Simulation summary

Formula, Space group, Case, experiment, Theory, Remark, Result
TaNbRu2, P4/mmm, "(110) surface, 6.4 Å film", -, rVV10, -, N(E) within ~0.2 eV of E_F 0.838 states/eV per atom
low quartz (silica), -, "(0001) face, 7.4 Å film", "bulk SiO2 (quartz, P3121): band gap 9.0 eV (approximate)", PBEsol, -, theoretical band gap E_g 3.5 eV
alpha-PbO, P4/nmm, "Al substituting for Pb, 1 in 16", -, rev-vdW-DF2, -, unit-cell parameter a 4.006 Å; lattice constant c 4.982 Å; average distance from the impurity site to the 4 nearest atoms 1.843 Å; relative change in mean atomic volume -2.427 %
B-type scandium oxide, -, -, density 4.163 g/cm³ (monoclinic), PBEsol, -, mass density 4.200 g/cc; average nearest-neighbor distance 2.063 Å; unit-cell parameter a 13.16 Å; b 3.179 Å; lattice constant c 7.959 Å; conventional unit cell angle β 100.6 degrees
Sc2AlN3, P-3m1, "(10-10) surface, 10.8 Å film", -, PET-MAD-S 1.6 (machine-learned potential), -, surface energy 3.5 J/m2
3C-silver, -, -, -, PBE+D3, doubtful, N(E) within ~0.2 eV of E_F 0.259 states/eV per atom
ordered LiTa0.5Nb0.5O3, #146, -, -, LDA, doubtful: it includes the strain energy of another functional's geometry, formation energy from the elements -3.0 eV/atom
cubic Ag2O, Pn-3m, "(111) surface, 5.6 Å film", -, PBE, -, ionization potential (IP) 5.4 eV
orthorhombic iridium monosilicide, -, "(100) face, 11.1 Å film", -, PET-OMAD-S (machine-learned potential), -, surface energy 2.8 J/m2
ScSb3Te6, -, sheet, -, PBE, -, formation energy from the elements -0.4 eV/atom
ZrTiO4, I-4m2, -, ZrTiO4 (Pbcn): formation enthalpy -2024.1 kJ/mol (298 K), MACE-MPA-0 (machine-learned potential), -, formation energy from the elements -3.3 eV/atom
ordered In0.5Ga0.5Se0.25S0.25Te0.5, -, two-dimensional crystal, -, HSE06@PBE, -, theoretical band gap E_g 2.2 eV
BGaNP, #160, "(11-20) face, 8.0 Å film", -, HSE06@PBE, -, theoretical band gap E_g 1.7 eV
InGaO3, R3c, -, -, PBEsol, -, Hill-averaged shear modulus G_H 75.55 GPa; Young's modulus (Voigt–Reuss–Hill average) 198.3 GPa; elastic stiffness constant C11 325.2 GPa; elastic stiffness constant C12 158.7 GPa; elastic stiffness constant C13 104.4 GPa; elastic stiffness constant C33 236.7 GPa
ordered Cd0.5Hg0.5Se0.5Te0.5, #156, "Cl(Se) center, 25% Cl", -, PBEsol, -, theoretical HOMO-LUMO gap 0.000 eV
AgCs2CuO2, #12, "(010) face, 8.9 Å film", -, revPBE, doubtful: it includes the strain energy of another functional's geometry, surface energy 0.2 J/m2